DFT results

Calculations on the 4H-SiC/amorphous Ta0.7La0.3O2.2 interface with dielectric-dependent PBE0 (remark: a learned potential made the glass) yield a computed E_g,ins of 5.72 eV.
With dielectric-dependent PBE0, we obtain for amorphous Sc2Si2O7 on 4H-SiC (remark: a learned potential made the glass) a computed E_g,ins of 7.46 eV.
Calculations on the GaN/amorphous Al0.6Y0.4O1.5 interface with dielectric-dependent PBE0 (remark: a learned potential made the glass) yield a computed E_g,ins of 6.63 eV.
Calculations on the GaN/amorphous Ca2Sc2O5 interface with dielectric-dependent PBE0 (remark: a learned potential made the glass) yield a computed E_g,ins of 5.65 eV.
With dielectric-dependent PBE0, we obtain for the 4H-SiC/amorphous B0.7Ge0.3O1.65 interface (remark: a learned potential made the glass) a computed E_g,ins of 8.88 eV.
Calculations on amorphous Al0.5Sc0.5O0.91N0.39 on 4H-SiC with dielectric-dependent PBE0 (remark: a learned potential made the glass) yield a computed E_g,ins of 4.89 eV.
With dielectric-dependent PBE0, we obtain for the 4H-SiC/amorphous Ti0.8Nb0.2O2.1 interface (remark: a learned potential made the glass) a computed E_g,ins of 4.67 eV.
Calculations on the GaN/amorphous Al0.5Dy0.5O1.29N0.14 interface with dielectric-dependent PBE0 (remark: a learned potential made the glass; 4f levels left out) yield a computed E_g,ins of 5.42 eV.
With dielectric-dependent PBE0, we obtain for amorphous Hf2Pr2O7 on GaN (remark: a learned potential made the glass; 4f levels left out) a computed E_g,ins of 5.47 eV.
Calculations on amorphous Hf2Sc2O7 on 4H-SiC with dielectric-dependent PBE0 (remark: a learned potential made the glass) yield a computed E_g,ins of 6.08 eV.
With dielectric-dependent PBE0, we obtain for the 4H-SiC/amorphous Al0.7Er0.3O1.5 interface (remark: a learned potential made the glass; 4f levels left out) a computed E_g,ins of 6.62 eV.
Calculations on amorphous Hf0.6La0.4O1.54N0.17 on GaN with dielectric-dependent PBE0 (remark: a learned potential made the glass) yield a computed E_g,ins of 4.84 eV.
With dielectric-dependent PBE0, we obtain for the 4H-SiC/amorphous Al2Hf2O7 interface (remark: a learned potential made the glass) a computed E_g,ins of 6.64 eV.
Calculations on the 4H-SiC/amorphous Hf0.5Ti0.5O1.71N0.19 interface with dielectric-dependent PBE0 (remark: a learned potential made the glass) yield a computed E_g,ins of 4.31 eV.
Calculations on the GaN/amorphous Sr0.7Zr0.3O1.3 interface with dielectric-dependent PBE0 (remark: a learned potential made the glass) yield a computed E_g,ins of 5.08 eV.
With dielectric-dependent PBE0, we obtain for the GaN/amorphous Al0.5P0.5O1.45N0.36 interface (remark: a learned potential made the glass) a computed E_g,ins of 7.38 eV.
Calculations on the 4H-SiC/amorphous Ta2Zr2O9 interface with dielectric-dependent PBE0 (remark: a learned potential made the glass) yield a computed E_g,ins of 5.55 eV.
Calculations on the 4H-SiC/amorphous Sc0.6Ga0.4O1.5 interface with dielectric-dependent PBE0 (remark: a learned potential made the glass) yield a computed E_g,ins of 5.43 eV.
Calculations on the 4H-SiC/amorphous Nb0.7Si0.3O2.35 interface with dielectric-dependent PBE0 (remark: a learned potential made the glass) yield a computed E_g,ins of 5.71 eV.
With dielectric-dependent PBE0, we obtain for the 4H-SiC/amorphous B0.7Si0.3O1.65 interface (remark: a learned potential made the glass) a computed E_g,ins of 10.2 eV.
Calculations on the 4H-SiC/amorphous B2Ca2O5 interface with dielectric-dependent PBE0 (remark: a learned potential made the glass) yield a computed E_g,ins of 7.25 eV.
With dielectric-dependent PBE0, we obtain for the 4H-SiC/amorphous NbO1.82N0.45 interface (remark: a learned potential made the glass) a computed E_g,ins of 3.74 eV.
With dielectric-dependent PBE0, we obtain for the 4H-SiC/amorphous Ca2Sc2O5 interface (remark: a learned potential made the glass) a computed E_g,ins of 5.65 eV.
Calculations on the 4H-SiC/amorphous Zn0.6B0.4O1.2 interface with dielectric-dependent PBE0 (remark: a learned potential made the glass) yield a computed E_g,ins of 5.81 eV.
With dielectric-dependent PBE0, we obtain for the GaN/amorphous CaZrO3 interface (remark: a learned potential made the glass) a computed E_g,ins of 5.85 eV.
Calculations on the 4H-SiC/amorphous Ta0.8La0.2O2.3 interface with dielectric-dependent PBE0 (remark: a learned potential made the glass) yield a computed E_g,ins of 5.69 eV.
With dielectric-dependent PBE0, we obtain for the 4H-SiC/amorphous Ge2Nb2O9 interface (remark: a learned potential made the glass) a computed E_g,ins of 6.23 eV.
Calculations on the GaN/amorphous GaTaO4 interface with dielectric-dependent PBE0 (remark: a learned potential made the glass) yield a computed E_g,ins of 6.10 eV.
Calculations on amorphous Al2O3 on GaN with dielectric-dependent PBE0 (remark: a learned potential made the glass) yield a computed E_g,ins of 7.25 eV.
Calculations on amorphous Nb0.9Si0.1O2.45 on GaN with dielectric-dependent PBE0 (remark: a learned potential made the glass) yield a computed E_g,ins of 5.22 eV.
With dielectric-dependent PBE0, we obtain for the 4H-SiC/amorphous Sr0.8Hf0.2O1.2 interface (remark: a learned potential made the glass) a computed E_g,ins of 4.82 eV.
With dielectric-dependent PBE0, we obtain for the GaN/amorphous Si0.7Y0.3O1.85 interface (remark: a learned potential made the glass) a computed E_g,ins of 7.81 eV.